Computed values

Compound; Symmetry; Case; Method; Remark; Result
Al(CH3)3Cl_ads + MoO2Cl_ads → Al(CH3)2Cl_ads + MoO2(CH3)Cl_ads over Mo(110); -; -; r2SCAN+rVV10//rev-vdW-DF2; "the same calculation in rev-vdW-DF2 missed its lab check; a pose with a barely broken bond is lower; a lower minimum lies just before the saddle; only an estimate, as no saddle converged; further bonds break past the saddle"; E_a relative to separately adsorbed reactants 0.10 eV
Si(110), with one H on each top Si atom; -; "etch step (*Si)(*SiH)SiF2 + HF(g) → (*SiH)SiF3 + *SiH (HF breaking the Si-Si back bond; once the site has reacted with 1 HF), 1.25 nm² cell"; RPBE//r2SCAN+rVV10; not checked against measurements; "energy change on adsorption of the intact reactant (negative if bound) -0.07 eV; reaction energy from separated reactants to product -1.85 eV"
elementary step Si3H8* → SiH3SiH2* + SiH3* over silicon-terminated ZrSi2(021) indexed with c < a < b; -; -; RPBE//rev-vdW-DF2; the saddle is mainly another motion than the bond's breaking; transition-state energy relative to the gas-phase reactant 0.58 eV
an N dangling bond (backed by two Si and one Al) near the interface of Si3N4 on the polar faces of Al0.25Ga0.75N; -; 1.2 Å into the amorphous Si3N4 from interface 1, the metal face, (0001), of Al0.25Ga0.75N against Si3N4, total charge 0, reaction: N-H + H′2 → N-H′ + HH′; r2SCAN+rVV10; "one path at one site in one model; an end point may not be fully relaxed; not checked against measurements"; IS energy vs. isolated neutral passivated site + H2(g) 1.11 eV
Zn/Ti co-substituted GaN in the layered hexagonal phase, kept flat, with cation-site fractions of 16.7% and 16.7%, respectively; -; σ = 0, single SQS configuration, Ga32Zn8Ti8N48; r2SCAN+rVV10; -; "ECN of Ga 3.8; mean Ga bond length 1.959 angstrom; ECN of Zn 3.8; mean Zn bond length 2.032 angstrom; ECN of Ti 4.1; mean Ti bond length 1.964 angstrom"
CuAu-I ordered In0.5Ga0.5As; No. 115; Si on the Ga site, atomically ordered alloy, global-minimum geometry for each charge state q; HSE06; not checked against measurements; "formation energy relative to the unstrained crystal at -1.5% hydrostatic volume strain, charge +1, Fermi energy at the valence band edge -16 meV; formation energy relative to the unstrained crystal at +1.5% hydrostatic volume strain, charge +1, Fermi energy at the valence band edge 15 meV; strain-induced shift in formation energy under -2% in-plane biaxial strain on (001), q = +1, E_F = E_VBM 37 meV; strain-induced shift in formation energy under +2% in-plane biaxial strain on (001), q = +1, E_F = E_VBM 5 meV; formation energy at -1% strain under uniaxial stress along [100] (tetragonal axes) relative to the unstrained crystal, charge state +1, Fermi level at the valence band maximum 47 meV; formation energy at +1% strain under uniaxial stress along [100] (tetragonal axes) relative to the unstrained crystal, charge state +1, Fermi level at the valence band maximum 27 meV"
a free-standing (110) film of 5 cation layers cut from polar orthorhombic (Pmn21) HfO2; -; indexed on a 3.4 × 5.1 × 3.8 Å cell, at -1.5% biaxial strain, bare; r2SCAN+rVV10; this method missed its lab check; "relative change in interlayer spacing from the bulk value for cation layers 1 and 2 (layer 1 at the surface, mean of the two faces) -1.3 %; relative change in interlayer spacing from the bulk value for cation layers 2 and 3 (layer 1 at the surface, mean of the two faces) 0.0 %"
WSi2; I4/mmm; randomly placed W atoms on Si sites, 5.8 per 100 lattice sites, or 9% of the Si sites, atoms at rest, averaged over directions; PBEsol + Kubo-Greenwood; "not checked against measurements; the true value may be far higher, owing to localization; the host has few or slow carriers, so it may be off severalfold; spin-orbit coupling, which is left out, would probably raise it"; "residual (zero-temperature) resistivity 331 μΩ-cm; ρ_res/c (c = defect concentration) 57 μΩ cm per % of sites"
gas-phase reaction WCl5 + Si(OOH)(OSiH3)3 → W(OOSi(OSiH3)3)Cl4 + HCl; -; "second reactant: a molecular model of a hydroperoxide; surface modeled: silica"; r2SCAN-D4//ωB97X-D3(BJ); "not checked against measurements; the new group bends back onto the metal, which a surface may not allow; strong spin-orbit coupling is left out"; ΔH_rxn at 298 K -33.3 kJ mol⁻¹
SrPdGa3 intermetallic; No. 63; structure optimized with r2SCAN, axes chosen so that b > a > c; r2SCAN; -; "ρ₀λ product along a (constant mean free path approximation) 20.0 ×10⁻¹⁶ Ω m²; b-axis ρ₀λ figure of merit in the constant-mean-free-path approximation 27.1 ×10⁻¹⁶ Ω m²; product of bulk resistivity and electron mean free path for current along c, with constant mean free path 18.6 ×10⁻¹⁶ Ω m²; ρ×λ figure of merit (constant mean free path, from the isotropic average of the conductivity tensor) 21.3 ×10⁻¹⁶ Ω m²"
amorphous multicomponent oxide with In, Ga and Zn cations in a mole ratio of 1:1:2; -; "O atom (bonded to 2 In, 1 Ga and 1 Zn; 3.99 Å from the defect) at an O vacancy (charge +2; the missing O was bonded to 1 In, 1 Ga and 2 Zn; nearest metals Zn at 2.4 Å, In at 2.4 Å, Zn at 2.6 Å, Ga at 2.8 Å and Ga at 3.6 Å)"; r2SCAN; "not checked against measurements; a learned potential made the glass; includes a lasting rearrangement of the glass; without the cell's charged background, about 0.2 eV higher per unit of positive charge; with the core hole its sign may differ"; "initial-state chemical shift of the O 1s binding energy from its mean in the defect-free film 0.17 eV; initial-state oxygen 1s core-electron binding energy minus that of the same atom without the defect -0.02 eV"
a-Al2O3 slab with 7.2 surface OH per nm²; -; "reaction O-H* + Ru(EtCp)2 → O-Ru(EtCp)* + EtCpH (Ru(EtCp)2 = bis(ethylcyclopentadienyl)ruthenium) at a full inhibitor layer of acetylacetone (enol) (bound by Hacac + OH* → C5H7O2* + H2O; 3.6 per nm²), lateral cell area: 1.11 nm²"; HSE06-D3(BJ)//r2SCAN+rVV10; "not checked against measurements; from a constrained structure, not a true saddle; one patch of a glass that a learned potential made; the slab has a lower form"; "TS energy relative to separated reactants 4.35 eV; shift of the transition-state energy by the inhibitor, inhibited less uninhibited surface, each at its best site 3.39 eV"
Ru(0001) (clean surface); -; "reaction Hacac → acac* + H* (by O-H scission; Hacac = acetylacetone (enol)), lateral cell area: 1.01 nm²"; r2SCAN+rVV10; this method missed its lab check on barriers; "activation energy E_a referenced to the adsorbed state 1.02 eV; TS energy relative to separated reactants -1.14 eV"
low-density amorphous structure of InGaZnO4 at 4.75 grams per cubic centimetre; -; "In atom (with a share of the trapped electrons; neighbours O at 2.17, 2.30 and 2.51 Å; nearest metal Zn at 3.14 Å; 3.22 Å from the defect) at an O vacancy holding one H (charge -1; as H on metal; the missing O was bonded to 2 In, 1 Ga and 1 Zn; nearest metals Zn at 2.1 Å, Ga at 2.2 Å, In at 2.6 Å, Ga at 3.2 Å and In at 3.2 Å)"; r2SCAN; "not checked against measurements; a learned potential made the glass; it may ionize in a larger cell; metals trap two of the electrons, and in HSE06 such forms are almost never as stable as charge +1; includes a lasting rearrangement of the glass; without the cell's charged background, about 0.2 eV higher per unit of positive charge; with the core hole its sign may differ"; "initial-state chemical shift of the In 1s binding energy from its mean in the defect-free film -0.43 eV; initial-state indium 1s core-electron binding energy minus that of the same atom without the defect -0.41 eV"
gallium nitride; -; interstitial O atom, charge -1, spin 1/2, about Cs symmetry, nucleus: N with 4 Ga at 1.83 to 2.27 Å and 1 O at 2.10 Å, with the most spin; r2SCAN on HSE06 geometries; this charge is never the stable one; "¹⁴N NQCC 3.01 MHz; site spin magnetisation (Voronoi-cell integration) 0.598 electrons"
the aqueous equilibrium [Ti(OH)4(H2O)2] + CH4N2O ⇌ [TiO(CH4N2O)(OH)2(H2O)2] + H2O; -; ligand, in any protonation state: urea; PBE0-D3(BJ)/SMD//B3LYP-D4 with no outer waters; not checked against measurements, and ωB97M-V/SMD's mean absolute error on binding constants is 8.1 log units; log K value for the reaction at 25 °C 0.7